Calculated properties

* adsorbed SiBr3 on Si-terminated TaSi2(10-12): rev-vdW-DF2 minimum bond length from adsorbed-species silicon to surface tantalum 2.57 Å, minimum bond length from adsorbed-species bromine to surface tantalum 2.96 Å, longest intra-adsorbate Br-Si bond length 2.45 Å